Simulation summary

Compound; Space group; System; experiment; Method; Remark; Result
LiCaRuGa3; R3m; +1.5% biaxial strain in the (0001) plane; -; r²SCAN; without LO-TO splitting; highest optical phonon frequency at Γ 355 cm^-1
Al5PBi2Sb2; R3m; +1.6% biaxial strain in the (0001) plane; -; HISS; -; "computed minimum direct band gap 0.726 eV; strain energy 5.761 meV/atom; average in-plane normal stress (+ tensile, − compressive) 2.005 GPa"
B2Cl3I3; P-6; at 1 GPa; -; r2SCAN+D3(BJ); -; lowest optical-branch frequency at the BZ center (negative for an imaginary mode) 39.48 cm^-1
In4NSb3; Cm; -; -; TM; -; electronic density of states near the Fermi level (within about 0.2 eV) 0.183 states/eV per atom
MnGa2; P4/mmm; -; -; GGA-PBEsol; -; formation energy per atom -0.19 eV per atom
hexagonal Rb₃AgTe; P6₃/m, No. 176; -; -; r²SCAN; -; volume per atom 44.0 Å³/atom
orthorhombic MgGaAsO; Pca2₁, No. 29; -; -; GGA-PBEsol; -; "S-wave velocity of the polycrystalline material 2.742 km s⁻¹; elastic Debye temperature θD 356.9 K"
tetragonal AgInTe₂; I4̄2m, No. 121; ε_biax = -0.5% in the (110) plane; "unstrained AgInTe2 (I-42d): electronic permittivity = 6.48 (300 K, E perpendicular to [111]); unstrained AgInTe2 (chalcopyrite, I-42d): refractive index = 3.4"; GGA-PBEsol; doubtful; "mean electronic dielectric constant ε∞ 9.892; zero-frequency electronic refractive index (directional average) 3.145"
tetragonal CaAuN; P4₂/mmc, No. 131; -; -; PET-MAD-S 1.6 (machine-learned potential); -; lowest optical-branch frequency at the BZ center (negative for an imaginary mode) -148.2 cm^-1
tetragonal LaPdGa₆; P4/mmm, No. 123; -; -; r²SCAN; -; formation energy per atom -0.58 eV per atom
trigonal Sc₂PdAl₆; P3̄m1, No. 164; in the Y₂PdAl₆ lattice; -; HSE06; -; electronic density of states near the Fermi level (within about 0.2 eV) 0.409 states/eV per atom
tetragonal RuNiSi₂; P4mm, No. 99; -; -; vdW-DF2; -; volume per atom 13.5 Å³/atom
Ga5AlN6; P3m1; -; -; HSE06; -; computed bandgap energy 3.27 eV
tetragonal MgSc₃Pt₂; P4/mmm, No. 123; -; -; HISS; -; "electronic density of states near the Fermi level (within about 0.2 eV) 0.347 states/eV per atom; Voigt–Reuss–Hill shear modulus 55.89 GPa; isotropic Young's modulus in the Voigt–Reuss–Hill (VRH) scheme 140.1 GPa; elastic modulus C11 191.1 GPa; elastic modulus C12 78.34 GPa; elastic modulus C13 59.27 GPa"
cubic PdAlSn; F4̄3m, No. 216; -; -; PET-OMAD-S (machine-learned potential); without LO-TO splitting; highest optical phonon frequency at Γ 214 cm^-1
monoclinic RhClIBr; C2, No. 5; -; -; rVV10; -; formation energy per atom -0.73 eV per atom
hexagonal Mg₃Y₃AgSi₂; P6̄2m, No. 189; -; -; r²SCAN; doubtful; electron-phonon resistivity at 300 K 58.5 μΩ·cm
cubic Y₄CuIr₃; Im3̄m, No. 229; -; -; LDA; -; volume per atom 19.0 Å³/atom
Ca2GdO3; P-3m1; -; -; MACE-MPA-0 (machine-learned potential); not the ground state; B0 103 GPa
LaMgNi2Ga2; C2/m; -; -; GGA-PBEsol; -; "length of lattice vector a 7.248 Å; b lattice parameter 4.184 Å; c-axis length 6.952 Å; calculated density 6.616 g/cm^3; mean nearest-neighbor separation 2.597 Å; average distance from Mg to its 12 nearest neighbors 2.721 Å"
Hf3TiSe8; C2/m; -; -; vdW-DF-cx; doubtful: it includes the strain energy of another functional's geometry; formation energy per atom -1.20 eV per atom
Mg2ZnAsClI2; Pm; -; -; HSE06; -; computed bandgap energy 2.86 eV
Li2TlI3; P-4m2; -; -; LDA; doubtful; reciprocal of the direction-averaged inverse hole effective mass 0.777 m₀
tetragonal CaAgSiGe₂; I4mm, No. 107; -; -; PET-OMat-S (machine-learned potential); -; volume per atom 20.8 Å³/atom